Computed values

We ran mBJ on In_Ag× in chalcopyrite silver indium sulfide (32-atom cell) and found that its net spin moment of the cell is 0.000 μB and its largest spin moment on one atom is 0.000 μB. When C substituting for N (next to 1 Ge and 3 Si) in GeSi2N4 [Imma] (6.25% C) is calculated with PBEsol (remark: doubtful), the net spin moment of the cell is 0.456 μB and the largest spin moment on one atom is 0.111 μB. We ran PBE+U on Fe_Zn in wurtzite zinc sulfide [P6₃mc, no. 186] (25% Fe) and found that its net spin moment of the cell is 4 μB and its largest spin moment on one atom is 3.462 μB. When Hᵢ× in nickel oxide [R3̄m, no. 166] (28-atom cell) is calculated with PBEsol (remark: doubtful: the moment doesn't fit the electron count, so bands are partly filled on this k-mesh), the net spin moment of the cell is 0.807 μB and the largest spin moment on one atom is 1.250 μB. When O_N (site 1 of 4) in B₃N₂P [Cm, no. 8] (1 in 12) is calculated with LDA, the net spin moment of the cell is 1 μB and the largest spin moment on one atom is 0.701 μB. When N_O in ZrMg₂O₄ [I4̄2d, no. 122] (3.12% N) is calculated with PBEsol, the net spin moment of the cell is 1 μB and the largest spin moment on one atom is 0.588 μB. We ran TPSS on Pb_Ga in GaInSc₂O₆ [R3, no. 146] (1 in 4) and found that its net spin moment of the cell is 1 μB and its largest spin moment on one atom is 0.221 μB. When N substituting for O (site 3 of 4) in Y2TaNbO8 [P2] (12.5% N) is calculated with mBJ, the net spin moment of the cell is 1 μB and the largest spin moment on one atom is 0.540 μB. We ran LDA on a neutral N vacancy (next to 4 In) in In3Ga2AlN6 [P3m1] (36-atom cell) (remark: doubtful) and found that its net spin moment of the cell is 0.281 μB and its largest spin moment on one atom is 0.065 μB. When Li_Mg in strontium magnesium fluoride [Cmc2₁, no. 36] (1 in 4) is calculated with PBE, the net spin moment of the cell is 0.999 μB and the largest spin moment on one atom is 0.210 μB. When Cu substituting for Mg in spinel MgRh2O4 [Fd-3m] (1 in 8) is calculated with PBE (remark: doubtful), the net spin moment of the cell is 0.993 μB. We ran PBE on C_N (site 3 of 4) in alpha-silicon nitride (1 in 16) and found that its net spin moment of the cell is 1 μB and its largest spin moment on one atom is 0.364 μB. We ran PBEsol on Ni_Fe× in FeNi [P6̄m2, no. 187] (36-atom cell) (remark: doubtful) and found that its net spin moment of the cell is 54.38 μB. We ran AM05 on Fe_Ti in rhombohedral barium titanate [R3m, no. 160] (1 in 7) and found that its net spin moment of the cell is 4 μB and its largest spin moment on one atom is 3.118 μB. When Co_Ru× in Co₃RuSi₄ [R3, no. 146] (32-atom cell) is calculated with PBEsol, the net spin moment of the cell is 2.018 μB and the largest spin moment on one atom is 0.305 μB. We ran PBE+U on Cd_Fe in FeCrO₃ [R3̄, no. 148] (1 in 8) and found that its net spin moment of the cell is 12 μB and its largest spin moment on one atom is 4.196 μB. We ran r²SCAN on Sb substituting for Zn (site 2 of 5) in Zn5STe4 [R3m] (1 in 20) and found that its net spin moment of the cell is 1 μB and its largest spin moment on one atom is 0.290 μB. When F_O (next to 1 Hf and 2 Zr) in ordered Hf₀.₅Zr₀.₅O₂ [I4̄m2, no. 119] (25% F) is calculated with PBEsol (remark: doubtful: the moment doesn't fit the electron count, so bands are partly filled on this k-mesh), the net spin moment of the cell is 0.858 μB and the largest spin moment on one atom is 0.316 μB. We ran revPBE+D3(BJ) on Vac_In× in ordered In₀.₂₅Ga₀.₇₅P [R3m, no. 160] (32-atom cell) (remark: doubtful: the moment doesn't fit the electron count, so bands are partly filled on this k-mesh) and found that its net spin moment of the cell is 0.626 μB and its largest spin moment on one atom is 0.333 μB. When Vac_Sn× in ordered Sn₀.₁₂₅Si₀.₈₇₅ [P4̄3m, no. 215] (64-atom cell) is calculated with r²SCAN (remark: doubtful), the net spin moment of the cell is 0.497 μB and the largest spin moment on one atom is 0.039 μB. We ran r²SCAN on N_O (site 3 of 5) in coesite (silica) (1 in 16) and found that its net spin moment of the cell is 1 μB. When N_C (site 2 of 3) in tin carbide [P6₃mc, no. 186] (1 in 18) is calculated with PBEsol (remark: doubtful), the net spin moment of the cell is 0.244 μB and the largest spin moment on one atom is 0.023 μB. When Hᵢ× in zinc orthotitanate [P4₃22, no. 95] (28-atom cell) is calculated with PBEsol, the net spin moment of the cell is 0.925 μB and the largest spin moment on one atom is 0.250 μB. When Al_Si (site 1 of 2) in ordered Ge₁.₅Si₁.₅N₄ [C2, no. 5] (1 in 6) is calculated with LDA, the net spin moment of the cell is 1 μB and the largest spin moment on one atom is 0.102 μB. We ran r²SCAN on N_O (site 4 of 4) in Zn₂MgO₃ [Pmm2, no. 25] (1 in 24) and found that its net spin moment of the cell is 1 μB and its largest spin moment on one atom is 0.585 μB. We ran PBE on Sn substituting for Mn in MgMn2O4 [Fddd] (1 in 8) and found that its net spin moment of the cell is 3.093 μB and its largest spin moment on one atom is 4.625 μB. When Vac_Zn× in ordered Mg₀.₆Zn₀.₄O [I4/mmm, no. 139] (50-atom cell) is calculated with rVV10 (remark: doubtful: the moment doesn't fit the electron count, so bands are partly filled on this k-mesh), the net spin moment of the cell is 0.667 μB and the largest spin moment on one atom is 0.074 μB. We ran rev-vdW-DF2 on Hᵢ× in ordered In₀.₅Ga₀.₅Se [P3̄m1, no. 164] (32-atom cell) (remark: doubtful) and found that its net spin moment of the cell is 0.313 μB and its largest spin moment on one atom is 0.046 μB. When Sn_Fe in α-bismuth ferrite (1 in 6) is calculated with PBE+U, the net spin moment of the cell is 3.996 μB and the largest spin moment on one atom is 4.286 μB. When Ga_C in SiCO₄ [P2₁, no. 4] (1 in 4) is calculated with WC, the net spin moment of the cell is 1 μB and the largest spin moment on one atom is 0.169 μB. When Vac_Cd× (site 2 of 2) in ZnCd₂MgO₄ [Pm, no. 6] (32-atom cell) is calculated with r²SCAN+D3(BJ), the net spin moment of the cell is 2 μB and the largest spin moment on one atom is 0.222 μB. When Ta_Nb in V₃NbO₈ [C2/m, no. 12] (1 in 4) is calculated with HSEsol, the net spin moment of the cell is 16 μB and the largest spin moment on one atom is 1.177 μB.